Crystal & Case & Theory & Remark & Energy change on moving the solute from a substitutional site in bulk Rh to the segregation site [eV] \\
\hline
fcc Rh symmetric tilt Σ5 (310)/[001] GB with In solute & solute swapped for a Rh atom 1.8 Å from the plane of the boundary, one per 0.91 nm² of boundary area & r2SCAN & this method missed its lab check & -0.11 \\